DFT (r2SCAN) run on LaSi (Cmcm) finished: dω_max/dP = 7.3 cm-1/GPa, −∂ln ν/∂ln V for the topmost phonon mode = 1.52, minimum mode Grüneisen parameter for frequencies at or above 50 cm-1 = 0.7, K = 65 GPa
DFT (r2SCAN) run on cubic Co21B6Sb2 (Fm-3m, No. 225) finished: dω_max/dP = 4.4 cm-1/GPa, −∂ln ν/∂ln V for the topmost phonon mode = 1.61